First-principles data

Q: What does DFT-HSE06 give for a N_{i} (q = 0) center in Mg2Rh (Cmcm, no. 63) (Mg-rich case, periodic cell with 36 atoms) (remark: doubtful: it includes the strain energy of another functional's geometry)?
A: The E_f is 0.6 eV.

Q: What does DFT-PBEsol give for a neutral Pd vacancy (5-fold site) in La2Pd3InSn4 (P-4m2) (30-atom cell, from the pure elements)?
A: The E_f is 1.2 eV.

Task: estimate the PET-OMat-S (machine-learned potential) result for a V_{Cu} (q = 0) center in RhCuZn6 (Pmm2, no. 25) (32-atom cell, chemical potentials of the pure elements).
Answer: E_f 0.6 eV

Q: What does SG4 give for a V_{Hf} (q = 0) center (site 1 of 2) in Hf4MoC3N2 (R-3m, no. 166) (30-atom cell, chemical potentials of the pure elements) (remark: doubtful: it includes the strain energy of another functional's geometry)?
A: The E_f is 6.1 eV.

Task: estimate the DFT-HSE06 result for a V_{Sn} (q = 0) center (next to 1 Au and 1 Sn) in Sr3AuSn3 (P-1, no. 2) (28-atom cell, chemical potentials of the pure elements) (remark: doubtful: it includes the strain energy of another functional's geometry).
Answer: E_f 1.9 eV

Q: What does DFT-r2SCAN give for an O_{i} (q = 0) center in ScHfPd4Ga2 (P-6m2, no. 187) (32-atom cell, chemical potentials of the pure elements)?
A: The E_f is -2.7 eV.

Q: What does DFT-r2SCAN give for an In_{i} (q = 0) center in Hf2InN (P63/mmc, no. 194) (32-atom cell, chemical potentials of the pure elements)?
A: The E_f is 5.2 eV.

Task: estimate the SCAN result for a Bi_{Sb} (q = 0) center (site 1 of 5) in BiSb5Te9 (P3m1, no. 156) (45-atom cell, chemical potentials of the pure elements) (remark: doubtful: it includes the strain energy of another functional's geometry).
Answer: E_f -0.1 eV

Q: What does r²SCAN+SOC give for a V_{Mg} (q = 0) center (site 1 of 2) in MgCd2Te3 (P3m1, no. 156) (36-atom cell, chemical potentials of the pure elements) (remark: doubtful: it includes the strain energy of another functional's geometry)?
A: The E_f is 4.0 eV.

Task: estimate the DFT-HSE06 result for a Te_{P} (q = 0) center in La4GePTe2 (P2/m, no. 10) (32-atom cell, chemical potentials of the pure elements) (remark: doubtful: it includes the strain energy of another functional's geometry).
Answer: E_f -0.1 eV

Q: What does r²SCAN+D3(BJ) give for an Y_{i} (q = 0) center in BaY2O4 (Fd-3m, no. 227) (28-atom cell, chemical potentials of the pure elements) (remark: doubtful: the cell, or its vacuum, may be too small for this result)?
A: The E_f is 3.0 eV.

Task: estimate the MS1 result for an Al_{Co} (q = 0) center in CoAl3 (Cmcm, no. 63) (Al-rich case, periodic cell with 24 atoms) (remark: doubtful: it includes the strain energy of another functional's geometry).
Answer: E_f 1.0 eV

Task: estimate the DFT (LDA) result for a neutral Ni vacancy in NbNi2 (I4/mmm) (27-atom cell, Ni-rich) (remark: doubtful: it includes the strain energy of another functional's geometry).
Answer: E_f 2.3 eV

Q: What does DFT-PBEsol give for a V_{Rh} (q = 0) center (site 1 of 3) in Ir2Rh3 (P-1, no. 2) (Rh-rich case, periodic cell with 30 atoms) (remark: doubtful: it relaxed to a cell whose proportions differ from the given one's by over 8%)?
A: The E_f is 2.2 eV.

Q: What does DFT-HSE06 give for a neutral Al-on-Sb antisite in Al6P2As3Sb (Pm) (72-atom cell, from the pure elements)?
A: The E_f is 2.6 eV.

Task: estimate the r²SCAN+D3(BJ) result for a V_{Pt} (q = 0) center (4-fold site) in Sr2Pt3PdAl4 (P-4m2, no. 115) (30-atom cell, chemical potentials of the pure elements).
Answer: E_f 2.6 eV

Q: What does MACE-MPA-0 (machine-learned potential) give for a V_{Al} (q = 0) center (site 2 of 2) in BaAl4O7 (C2/c, no. 15) (48-atom cell, chemical potentials of the pure elements)?
A: The E_f is 11.7 eV.

Q: What does mBEEF give for a V_{Ti} (q = 0) center in Ti2NbTa2C5 (R-3m, no. 166) (40-atom cell, chemical potentials of the pure elements) (remark: doubtful: it includes the strain energy of another functional's geometry)?
A: The E_f is 7.3 eV.

Task: estimate the MACE-MPA-0 (machine-learned potential) result for a V_{Hf} (q = 0) center in ScHfCo2 (P4/mmm, no. 123) (32-atom cell, chemical potentials of the pure elements).
Answer: E_f 3.2 eV

Task: estimate the SOGGA11 result for a neutral C-on-Ga antisite in Ti6Ga2C (P-62m) (27-atom cell, from the pure elements) (remark: doubtful: it includes the strain energy of another functional's geometry).
Answer: E_f 0.5 eV

Task: estimate the DFT-r2SCAN result for a neutral Mg-on-Cd antisite (site 1 of 2) in Mg3Cd3Zn2O8 (Amm2) (32-atom cell, from the pure elements) (remark: doubtful: it includes the strain energy of another functional's geometry).
Answer: E_f -3.8 eV

Q: What does DFT (LDA) give for a neutral Ir vacancy (site 2 of 3) in Ti6WIr5 (Cmmm) (36-atom cell, from the pure elements) (remark: doubtful: it includes the strain energy of another functional's geometry)?
A: The E_f is 2.9 eV.

Q: What does DFT-PBEsol give for a V_{Sn} (q = 0) center in Ca6Sn2O (Fm-3m, no. 225) (36-atom cell, chemical potentials of the pure elements) (remark: doubtful)?
A: The E_f is 3.7 eV.

Task: estimate the r²SCAN+D4 result for a neutral Cd vacancy in Cd2HgZnSe4 (Amm2) (32-atom cell, from the pure elements).
Answer: E_f 3.4 eV